Simulation summary

With r2SCAN-D4//ωB97X-D3(BJ), we obtain for the reaction GeHFCl2(g) → GeHFCl(g) + Cl(g) (remark: not checked against measurements) a bond dissociation energy at 0 K of 3.97 eV.
Calculations on Cu4 cluster on freestanding monolayer MoS2 with one in 16 top S atoms missing (lowest heaped or upright form) with r2SCAN+rVV10 yield a shortest Cu-Cu distance within the cluster of 2.35 Å, a shortest distance to a surface S atom of 2.29 Å, a net Bader charge on the cluster of 0.85 e, a net Hirshfeld spin moment on the cluster of 0.0 μB and an adhesion energy against the free cluster frozen in this shape (positive if bound) of 6.40 eV.
With r²SCAN, we obtain for H at the Σ3(110) twist GB in bcc Mo (interstitial, 2.37 solute atoms per nm²) a shortest H-Mo distance of 1.96 Å, a Bader charge of the H solute of -0.49 e and an expansion normal to the boundary, relative to the clean one of 0.04 Å.
Calculations on a surface Ru atom (bonded to 9 Ru, and to O of the adsorbate; 0.1 Å above the adsorbate-free surface's top heavy atom) beside the adsorbed product of the step MoOCl4 → MoOCl3* + Cl* on Ru(0001) (clean surface) (coverage 0.99 per nm²) with RPBE ΔSCF on r2SCAN+rVV10 geometries (remark: its lab check passed, but had no case like this; the product may have lower forms) yield a core-level Ru 3d5/2 binding energy (from the Fermi level, calibrated to one measured line) of 279.93 eV and a core-level Ru 3d5/2 binding-energy shift (relative to the substrate's own line) of -0.07 eV.
With RPBE//rev-vdW-DF2, we obtain for C2 adsorbed on Al-terminated Al3Ti(110) (remark: the same calculation in rev-vdW-DF2 missed its lab check) a formation energy (against CH4(g) and H2(g)) of 4.20 eV.
With r2SCAN ΔSCF, we obtain for a W atom (bonded to 2 O at 2.13 to 2.17 Å, 1 Cl at 2.44 Å and 7 W at 2.62 to 3.27 Å; bonded to the added Cl; in the electrode's outer plane that the polarization points towards) at Cl on O's site (1.5 Å into the orthorhombic Hf0.5Zr0.5O2 from the electrode's outer plane that the polarization points towards) in a stack of orthorhombic Hf0.5Zr0.5O2 capacitor with W(001) electrodes and 6.0 excess oxygen atoms per nm² (remark: atoms' shifts narrowly missed their lab check; one small model of the interface; the stack has a lower, rebuilt form; includes a wider rearrangement of the stack) a core-level W 4f7/2 binding energy (from the Fermi level, calibrated to one measured line) of 31.36 eV and a core-level W 4f binding-energy shift (relative to the mean line inside the electrode without the defect) of 0.37 eV.
Calculations on an O atom (bonded to 1 Ga and 2 Zn; 3.45 Å from the defect) at an O vacancy (charge +2; the missing O was bonded to 1 Ga and 3 Zn; nearest metals Ga at 2.5 Å, Zn at 2.6 Å, Zn at 2.7 Å, Zn at 2.8 Å and Ga at 3.6 Å) in a-Ga-Zn-O (cation ratio Ga:Zn = 1:1) with r²SCAN (remark: such values missed their lab check; a learned potential made the glass; includes a lasting rearrangement of the glass; the sign means little, as η is near 1) yield a quadrupole coupling C_Q of ¹⁷O of -3.84 MHz and a field-gradient asymmetry η of 0.95.
Calculations on Zr on Al's site in wurtzite AlN in P63mc (net spin 1 μB at charge 0 and 2 μB at charge -1) with r²SCAN (remark: such values missed their lab check) yield a relaxation energy (charge 0, from the geometry of charge -1) of 0.75 eV, a Huang Rhys factor (charge 0, from the geometry of charge -1) of 15, an effective phonon energy (charge 0, along the 0/-1 configuration coordinate) of 40 meV, a relaxation energy (charge -1, from the geometry of charge 0) of 0.68 eV, a Huang Rhys factor (charge -1, from the geometry of charge 0) of 14 and an effective phonon energy (charge -1, along the 0/-1 configuration coordinate) of 40 meV.
With transition-state theory on rev-vdW-DF2//r2SCAN+rVV10 (no better than guessing on published processes), we obtain for the initial uptake of MoO2Cl2 after the inhibitor (dimethylamino)trimethylsilane (100 Pa; a full layer wherever it stays) on amorphous WO3 surface (4.1 OH nm⁻²) representing the native oxide on W compared with the amorphous HfO2 surface (6.7 OH nm⁻²) (precursor at 10 Pa) (remark: this method missed its lab check on sticking probabilities; first steps on ideal surfaces, not a film's selectivity; one patch of a glass that a learned potential made; this approach missed its lab check on selectivity; uptake on oxidised W is rough) a log10 of the uptake rate on oxidised W over that on HfO2 (250 °C) of -12.4.
With r2SCAN ΔSCF on r2SCAN+rVV10 geometries, we obtain for a surface Hf atom (bonded to 6 O, and to N of the adsorbate; 1.8 Å below the adsorbate-free surface's top heavy atom) beside intact adsorbed benzotriazole on hydroxylated monoclinic HfO2(-111), with 2.3 terminal OH and 2.3 bridging OH per nm² (coverage 0.76 per nm²) (remark: its lab check passed, but had no case like this; its calibration, in a metal, may not carry over; less sure for a transition metal in a compound) a core-level Hf 4f7/2 binding energy (from the vacuum level of the adsorbate-free surface, calibrated to one measured line) of 21.43 eV.
With r²SCAN, we obtain for an O atom (bonded to 3 Zn; 3.45 Å from the defect) at an O vacancy (charge 0; the missing O was bonded to 4 Zn; nearest metals Zn at 1.5 Å, Zn at 1.6 Å, Zn at 2.3 Å, Zn at 2.4 Å and Zn at 3.6 Å) in a-Ga-Zn-O (cation ratio Ga:Zn = 1:5) (remark: not checked against measurements; a learned potential made the glass; with the core hole its sign may differ) an initial-state O 1s binding-energy shift (relative to its element's mean in the defect-free film) of -1.06 eV and an initial-state O 1s binding-energy shift (relative to the same atom without the defect) of -0.12 eV.
Calculations on SiFN(CH3)2* dissociation to N(CH3)2* + SiF* on Si-terminated TiSi2 (C54) (111) with rev-vdW-DF2 (remark: this method missed its lab check) yield an activation barrier from the adsorbed reactant of 0.52 eV.
Calculations on the point defect Zr(Nb) in ferroelectric lithium metaniobate in R3c (with the pure elements as reservoirs) with r2SCAN with HSE06 band edges (remark: not checked against measurements) yield a formation energy with Fermi level in mid gap of -0.58 eV and a most stable charge with Fermi level in mid gap of -1 e.
Calculations on the gas-phase dissociative ionization e⁻ + Sn(OH)(dmamp) → Sn(OH)⁺ + dmamp + 2 e⁻ (dmamp: 1-dimethylamino-2-methyl-2-propoxo) with PBE0-D3(BJ)//ωB97X-D3(BJ) (remark: not checked against measurements) yield a thermochemical threshold energy at 0 K of 10.70 eV.
Calculations on Mo at the Ru(0001)/β-Si3N4(0001) coincidence interface (substituting on the most compressed Ru site, one solute atom per 1.58 nm², matched at 25:3 surface cells, rotated by 30°, Si3N4 strained by 2.6% and 2.6%) with r²SCAN (remark: not checked against measurements; an idealized interface, with no sites tried inside the Si3N4) yield a segregation energy from a substitutional site in bulk Ru (negative if bound) of -0.29 eV.
With LAK on r2SCAN geometries, we obtain for an O atom (bonded to 4 In at 2.14 to 2.35 Å) in amorphous mixed oxide of indium, gallium and zinc in the atomic proportions 3:1:1 (defect-free, quenched sample 3) (remark: such values missed their lab check; a learned potential made the glass; the sign means little, as η is near 1) a quadrupole coupling C_Q of ¹⁷O of -2.65 MHz.